Computed values

* amorphous SiO2 film surface carrying 4.1 fluorine atoms per nm², ligand transfer F* + SiHCl(CH3)2 → Cl* + SiHF(CH3)2, which hands Cl to a top Si atom (originally bonded to 3 O and 1 F), 1.45 nm² cell: rev-vdW-DF2//r²SCAN+rVV10 (remark: not checked against measurements; one patch of a glass that a learned potential made) adsorption energy of the reactant in the initial state, negative when bound -0.40 eV, net reaction energy including product desorption, relative to the separated reactants 0.16 eV, reaction energy with products still adsorbed, relative to the separated reactants -0.02 eV, reaction energy of the product desorption step 0.19 eV
* reduced-density amorphous InGaZnO4 (ρ = 4.75 g cm⁻³), O atom (bonded to 1 Ga and 2 Zn; 3.59 Å from the defect) at interstitial H (charge +1; as a hydroxyl; nearest metals Zn at 2.4 Å, In at 2.5 Å, Zn at 2.8 Å, Zn at 2.9 Å and Ga at 3.2 Å): DFT (r2SCAN) (remark: such values missed their lab check; a learned potential made the glass; includes a lasting rearrangement of the glass) C_Q(¹⁷O) 5.20 MHz, asymmetry parameter of the nuclear quadrupole interaction 0.33
* bare Ru(0001), C atom (in C9H10O3Ru; bonded to 3 C, and to Ru of the surface) of reacted tricarbonyl(2,3-dimethylbutadiene)ruthenium (split into C8H10O2Ru (on Ru) and CO (on Ru)), coverage 0.99 per nm²: PBEsol ΔSCF on r²SCAN+rVV10 geometries (remark: not checked against measurements; other products may be lower) core-level C 1s binding-energy shift (relative to C bonded to 3 C and Ru in gaseous Ru(dmbd)(CO)3, after adding the adsorbate-free surface's work function) -1.44 eV
* gas-phase dissociative ionization e⁻ + TeH(NMe2) → TeH + NMe2⁺ + 2 e⁻: B2GP-PLYP-D3(BJ)//ωB97X-D3(BJ) (remark: not checked against measurements; a ground state's spin is unsure; the ion is taken intact, though it has a lower isomer) thermodynamic energy threshold E_thr at 0 K 10.48 eV
* (0001)-oriented α-Al2O3 with its surface hydroxylated to 15.3 bridging OH per nm², C atom (in C5HF6O2, which has no bond to the surface; bonded to H and 2 C) of reacted hexafluoroacetylacetone (enol) (split into C5HF6O2 (with no bond to the surface) and H (on O)), coverage 0.73 per nm²: HSE06 ΔSCF on r²SCAN+rVV10 geometries (remark: its lab check passed, but had no case like this; other products may be lower) C 1s binding energy (referenced to the vacuum level of the adsorbate-free surface, calibrated to one measured line) 288.94 eV
* Ag(111) surface carrying 10.4 adsorbed chlorine atoms per nm², with no termination before adsorption, reaction 1/2 Cl2(g) → Cl(surface), 0.86 nm² cell: rev-vdW-DF2//r²SCAN+rVV10 (remark: r2SCAN+rVV10 missed its lab check; a rebuilt layer, which a real surface needn't reach) coverage-averaged reaction energy, 0 → this coverage -1.30 eV, coverage-averaged reaction energy, 7.0 nm⁻² → this coverage -0.91 eV
* amorphous In-Ga-Zn oxide (In:Ga:Zn = 10:1:1), In atom (bonded to 5 O; to 6 O without the defect; 2.28 Å from the defect) at an O vacancy (charge +2; the missing O was bonded to 3 In; nearest metals In at 2.3 Å, In at 2.3 Å, In at 2.5 Å, In at 3.1 Å and In at 3.2 Å): LAK on r²SCAN geometries (remark: such values missed their lab check, which had only other elements; a learned potential made the glass) nuclear quadrupole interaction constant C_Q(¹¹⁵In) 357 MHz
* an adatom of K on free-standing monolayer h-BN: r²SCAN+rVV10 (remark: not checked against measurements) binding energy of the free neutral atom to the sheet (positive if bound) 0.18 eV